First-principles data

Calculations on the reaction HF(g) → F(surface) + 1/2 H2(g) on initially bare Al(111), after adsorbing 1.2 F per nm² (0.83 nm² cell) with r2SCAN+rVV10 (remark: this method missed its lab check) yield a mean differential reaction energy over the range from zero to this coverage of -1.39 eV.
With rev-vdW-DF2//r2SCAN+rVV10, we obtain for the reaction 1/2 H2(g) → H(surface) on initially bare InP(110), after adsorbing 12.2 H per nm² (1.47 nm² cell) (remark: r2SCAN+rVV10 missed its lab check on metals; a rebuilt layer, which a real surface needn't reach) a mean differential reaction energy over the range from zero to this coverage of 0.00 eV and an interval-averaged reaction energy (coverage from 10.9/nm² to the current coverage) of 0.30 eV.
With rev-vdW-DF2//r2SCAN+rVV10, we obtain for the reaction H(surface) + 1/2 F2(g) → F(surface) + 1/2 H2(g) on Si0.5Ge0.5(100)-(2×1), one H on each dimer atom, with 6.5 H nm⁻² subsequently substituted by F (1.23 nm^2 surface supercell) (remark: r2SCAN+rVV10 missed its lab check on metals; a rebuilt layer, which a real surface needn't reach; one random arrangement of the alloy) a mean differential reaction energy over the range from zero to this coverage of -3.53 eV.
With r2SCAN+rVV10, we obtain for the reaction H(g) → H(surface) on Ir(100) slab, initially bare, with H surface coverage of 6.8 atoms per square nanometre (1.18 nm^2 surface supercell) (remark: this method missed its lab check) a mean differential reaction energy over the range from zero to this coverage of -3.13 eV.
Calculations on the reaction O(surface) + 2 HF(g) → 2 F(surface) + H2O(g) on initially bare amorphous HfO2, after replacing 5.0 O per nm² by 2 F each (1.20 nm² cell) with rev-vdW-DF2//r2SCAN+rVV10 (remark: not checked against measurements; a rebuilt layer, which a real surface needn't reach; one patch of a glass that a learned potential made) yield a mean differential reaction energy over the range from zero to this coverage of -1.92 eV and an interval-averaged reaction energy (coverage from 2.5/nm² to the current coverage) of -1.61 eV.
Calculations on the reaction HF(g) → HF(surface, split or whole) on HF-treated TiO2 anatase (101) (bare before treatment, 5.2 HF/nm² adsorbed) (1.16 nm^2 surface supercell) with rev-vdW-DF2//r2SCAN+rVV10 (remark: not checked against measurements) yield a mean differential reaction energy over the range from zero to this coverage of -1.18 eV and an interval-averaged reaction energy (coverage from 3.4/nm² to the current coverage) of -1.21 eV.
Calculations on the reaction OH(surface) + HF(g) → F(surface) + H2O(g) on hydroxylated wurtzite ZnO(0001) (5.6 bridging OH/nm²) with 1.8 OH/nm² exchanged for F (1.08 nm^2 surface supercell) with RPBE//r2SCAN+rVV10 (remark: not checked against measurements; the polar slab has an unscreened field) yield a mean differential reaction energy over the range from zero to this coverage of -0.55 eV and an interval-averaged reaction energy (coverage from 0.9/nm² to the current coverage) of -0.66 eV.
Calculations on the reaction H(g) → H(surface) on Cu(110) slab, initially bare, with H surface coverage of 2.8 atoms per square nanometre (0.72 nm^2 surface supercell) with RPBE//r2SCAN+rVV10 (remark: r2SCAN+rVV10 missed its lab check) yield a mean differential reaction energy over the range from zero to this coverage of -2.28 eV.
Calculations on the reaction HF(g) → HF(surface, split or whole) on hydroxylated MgO(111), with 13.1 bridging OH per nm², after adsorbing 1.1 HF per nm² (0.92 nm² cell) with HSE06//r2SCAN+rVV10 (remark: not checked against measurements; a rebuilt layer, which a real surface needn't reach) yield a mean differential reaction energy over the range from zero to this coverage of -1.42 eV.
With r2SCAN+rVV10, we obtain for the reaction HCl(g) → HCl(surface, split or whole) on H-saturated Si(111) (one H bonded to each top Si atom) after 3.5 HCl per nm² have been adsorbed (1.15 nm^2 surface supercell) (remark: this method missed its lab check on metals; a rebuilt layer, which a real surface needn't reach) a mean differential reaction energy over the range from zero to this coverage of -0.69 eV and an interval-averaged reaction energy (coverage from 2.6/nm² to the current coverage) of -0.97 eV.
With r2SCAN+rVV10, we obtain for the reaction 1/2 F2(g) → F(surface) on initially bare CoSi2(111), ending in a Si-Co-Si trilayer, after adsorbing 8.2 F per nm² (1.10 nm^2 surface supercell) (remark: not checked against measurements) a mean differential reaction energy over the range from zero to this coverage of -4.45 eV and an interval-averaged reaction energy (coverage from 3.6/nm² to the current coverage) of -4.70 eV.
Calculations on the reaction Cl(g) → Cl(surface) on surface formed by adsorbing 3.5 Cl per nm² on clean NiSi(010) (Miller indices in the Pnma cell whose shortest axis is b) (1.13 nm^2 surface supercell) with RPBE//r2SCAN+rVV10 (remark: not checked against measurements; the starting surface has a lower form) yield a mean differential reaction energy over the range from zero to this coverage of -3.22 eV.
With RPBE//r2SCAN+rVV10, we obtain for the reaction Cl(g) → Cl(surface) on Cl/β-Si3N4(10-10) (4.5 adatoms per nm² on the initially bare surface) (1.32 nm^2 surface supercell) (remark: not checked against measurements; a rebuilt layer, which a real surface needn't reach) a mean differential reaction energy over the range from zero to this coverage of -3.54 eV.
With HSE06//r2SCAN+rVV10, we obtain for the reaction OH(surface) + 1/2 F2(g) → F(surface) + 1/2 O2(g) + 1/2 H2(g) on AlN(10-10), with one OH on each top Al and one H on each top N, after replacing 2.2 OH per nm² by F (0.93 nm^2 surface supercell) (remark: not checked against measurements; the starting surface has a lower form) a mean differential reaction energy over the range from zero to this coverage of -0.77 eV.
With rev-vdW-DF2//r2SCAN+rVV10, we obtain for the reaction O(g) → O(surface) on initially unpassivated TiN(100) with oxygen adsorbed to an areal density of 8.4 atoms/nm² (0.71 nm^2 surface supercell) (remark: not checked against measurements; a rebuilt layer, which a real surface needn't reach; the slab may be too thin) a mean differential reaction energy over the range from zero to this coverage of -6.22 eV.
Calculations on the reaction HCl(g) → HCl(surface, split or whole) on hydroxylated α-Al2O3(0001) with 15.3 × 10¹⁴ bridging OH cm⁻² and 2.9 × 10¹⁴ adsorbed HCl cm⁻² (1.37 nm^2 surface supercell) with rev-vdW-DF2//r2SCAN+rVV10 (remark: not checked against measurements) yield a mean differential reaction energy over the range from zero to this coverage of -0.75 eV and an interval-averaged reaction energy (coverage from 1.5/nm² to the current coverage) of -0.62 eV.
With RPBE//r2SCAN+rVV10, we obtain for the reaction HF(g) → HF(surface, split or whole) on rearranged F-containing amorphous SiO2 after adsorption of 0.7 HF/nm² (1.45 nm^2 surface supercell) (remark: not checked against measurements; a rebuilt layer, which a real surface needn't reach; one patch of a glass that a learned potential made) a mean differential reaction energy over the range from zero to this coverage of -0.89 eV.
Calculations on the reaction O(surface) + 2 HCl(g) → 2 Cl(surface) + H2O(g) on surface obtained from the bare (111) face of bixbyite-structured In2O3 by exchanging 1.7 O per nm² for 2 Cl apiece (1.78 nm^2 surface supercell) with r2SCAN+rVV10 (remark: not checked against measurements) yield a mean differential reaction energy over the range from zero to this coverage of -3.10 eV and an interval-averaged reaction energy (coverage from 0.6/nm² to the current coverage) of -3.03 eV.
Calculations on the reaction 1/2 Cl2(g) → Cl(surface) on initially bare Mo(110), after adsorbing 1.2 Cl per nm² (0.84 nm² cell) with rev-vdW-DF2//r2SCAN+rVV10 (remark: r2SCAN+rVV10 missed its lab check) yield a mean differential reaction energy over the range from zero to this coverage of -3.01 eV.
With RPBE//r2SCAN+rVV10, we obtain for the reaction HF(g) → F(surface) + 1/2 H2(g) on initially unpassivated NiAl(110) with fluorine adsorbed to an areal density of 17.3 atoms/nm² (0.92 nm^2 surface supercell) (remark: r2SCAN+rVV10 missed its lab check; a rebuilt layer, which a real surface needn't reach) a mean differential reaction energy over the range from zero to this coverage of -1.16 eV.
With RPBE//r2SCAN+rVV10, we obtain for the reaction OH(surface) + 1/2 F2(g) → F(surface) + 1/2 O2(g) + 1/2 H2(g) on GaN(0001), with OH on three in four of the top Ga atoms and H2O on the rest, after replacing 8.6 OH per nm² by F (1.05 nm² cell) (remark: not checked against measurements; the polar slab has an unscreened field; the starting surface has a lower form) a mean differential reaction energy over the range from zero to this coverage of -0.64 eV.
With rev-vdW-DF2//r2SCAN+rVV10, we obtain for the reaction HBr(g) → Br(surface) + 1/2 H2(g) on Ru(0001) slab, initially bare, with Br surface coverage of 5.3 atoms per square nanometre (0.76 nm^2 surface supercell) (remark: r2SCAN+rVV10 missed its lab check) a mean differential reaction energy over the range from zero to this coverage of -2.07 eV.
With rev-vdW-DF2//r2SCAN+rVV10, we obtain for the reaction OH(surface) + 1/2 Cl2(g) → Cl(surface) + 1/2 O2(g) + 1/2 H2(g) on β-Ga2O3(010) prehydroxylated to 5.8 terminal and 5.8 bridging OH per nm² and then modified by exchanging 11.6 OH per nm² for Cl (1.37 nm^2 surface supercell) (remark: not checked against measurements; a rebuilt layer, which a real surface needn't reach) a mean differential reaction energy over the range from zero to this coverage of 1.53 eV.
With r2SCAN+rVV10, we obtain for the reaction OH(surface) + HCl(g) → Cl(surface) + H2O(g) on OH-terminated a-InGaZnO4 (rearranged) after substitution of Cl for 6.9 OH per nm² (1.16 nm^2 surface supercell) (remark: not checked against measurements; a rebuilt layer, which a real surface needn't reach; one patch of a glass that a learned potential made) a mean differential reaction energy over the range from zero to this coverage of -0.40 eV and an interval-averaged reaction energy (coverage from 5.2/nm² to the current coverage) of -0.02 eV.
With rev-vdW-DF2//r2SCAN+rVV10, we obtain for the reaction H(g) → H(surface) on Pd(111) slab, initially bare, with H surface coverage of 7.6 atoms per square nanometre (0.79 nm^2 surface supercell) (remark: r2SCAN+rVV10 missed its lab check; its electronic state is in doubt; r2SCAN+rVV10's magnetism here may be an artefact) a mean differential reaction energy over the range from zero to this coverage of -2.95 eV.
With r2SCAN+rVV10, we obtain for the reaction 1/2 O2(g) → O(surface) on initially unpassivated RuAl(110) with oxygen adsorbed to an areal density of 4.0 atoms/nm² (1.00 nm^2 surface supercell) (remark: this method missed its lab check; r2SCAN+rVV10's magnetism here may be an artefact; this coverage is unstable against its neighbours, or a lower structure was missed) a mean differential reaction energy over the range from zero to this coverage of -3.30 eV and an interval-averaged reaction energy (coverage from 1.0/nm² to the current coverage) of -3.31 eV.